First-principles data

At the rev-vdW-DF2 level, MnCl3 (R-3) shows a theoretical density of 2.982 g/cc, a ⟨dNN⟩ of 2.371 angstrom, an a of 6.065 angstrom, a unit-cell parameter c of 16.92 angstrom and a ⟨dNN⟩ (Mn site, 6-fold coordination) of 2.372 angstrom.

At the rVV10 level, monoclinic CoSbSe4 (C2/m, #12) shows a theoretical density of 5.916 g/cc, a ⟨dNN⟩ of 2.497 angstrom, an a of 11.54 angstrom, a lattice parameter b of 3.751 angstrom, a unit-cell parameter c of 6.538 angstrom and a conventional unit cell angle β of 100.1 deg.